Calculated properties

r²SCAN on HSE06 geometries run on monoclinic hafnium(IV) oxide, Re-on-Hf substitution, charge +2, spin 1/2, about C1 symmetry, nucleus: Hf with 7 O at 2.03 to 2.24 Å, 3.43 Å from the atom with the most spin (remark: hardly checked against measurements for such a metal; the isotropic part lacks core polarization) finished: A_iso(¹⁷⁷Hf) = 25.0 MHz, dipolar ¹⁷⁷Hf hyperfine coupling constant T (A∥ = a_iso + 2T) = 1.60 MHz